Computed values

unsupported 8-cation-layer HfO2 (100) slab cleaved from the tetragonal P42/nmc phase, Miller indices based on a 3.6 × 3.6 × 5.2 Å unit cell, replacement of 3 O with 2 N, 1 such per 37 Å² cell on each surface by r2SCAN+rVV10 (remark: not checked against measurements; it may have no barrier to the lower form; only metastable) → ⟨d_bond⟩ in cation layer 1 from the surface (both faces averaged) 2.048 Å, ⟨d_bond⟩ in cation layer 2 from the surface (both faces averaged) 2.113 Å, ⟨d_bond⟩ in cation layer 3 from the surface (both faces averaged) 2.176 Å, ⟨d_bond⟩ in cation layer 4 from the surface (both faces averaged) 2.147 Å
isolated slab with 6 metal-atom layers built from bulk ferroelectric Pca21 Hf0.5Zr0.5O2 in the (100) orientation, polar axis: c, ordering: alternate Hf and Zr planes, adsorbate loading per face: 2 HF per 26 Å² by r2SCAN+rVV10 (remark: not checked against measurements) → average bond length in cation layer 1 from the positive polar surface 2.115 Å, average bond length in cation layer 2 from the positive polar surface 2.140 Å, average bond length in cation layer 3 from the positive polar surface 2.140 Å, average bond length in cation layer 4 from the positive polar surface 2.140 Å, average bond length in cation layer 5 from the positive polar surface 2.140 Å, average bond length in cation layer 6 from the positive polar surface 2.113 Å
isolated slab with 8 metal-atom layers built from bulk ferroelectric Pca21 ZrO2 in the (011) orientation, polar axis along c, under +1.5% biaxial strain, 1 OH⁻ adsorbed on the positive surface and 1 H⁺ on the negative surface per 39 Å² cell by r2SCAN+rVV10 (remark: not checked against measurements) → average bond length in cation layer 1 from the positive polar surface 2.098 Å, average bond length in cation layer 2 from the positive polar surface 2.155 Å, average bond length in cation layer 3 from the positive polar surface 2.159 Å, average bond length in cation layer 4 from the positive polar surface 2.156 Å, average bond length in cation layer 5 from the positive polar surface 2.153 Å, average bond length in cation layer 6 from the positive polar surface 2.151 Å
a free-standing (001) film of 6 cation layers cut from brookite (Pbca) TiO2, indexed on a 9.2 × 5.4 × 5.1 Å cell, with 1 H2O taken up on each face per 50 Å² cell by r2SCAN+rVV10 (remark: not checked against measurements) → ⟨d_bond⟩ in cation layer 1 from the surface (both faces averaged) 1.887 Å, ⟨d_bond⟩ in cation layer 2 from the surface (both faces averaged) 1.938 Å, ⟨d_bond⟩ in cation layer 3 from the surface (both faces averaged) 1.942 Å
unsupported w-GaN(0001) film (P6_3mc, 4 cation layers), 2×2 cell, with 1 × (N³⁻ added on the positive face and N³⁻ taken off on the negative face) per 35 Å² cell by r2SCAN+rVV10 (remark: not checked against measurements) → average bond length in cation layer 1 from the positive polar surface 1.965 Å, average bond length in cation layer 2 from the positive polar surface 1.952 Å, average bond length in cation layer 3 from the positive polar surface 1.945 Å, average bond length in cation layer 4 from the positive polar surface 1.884 Å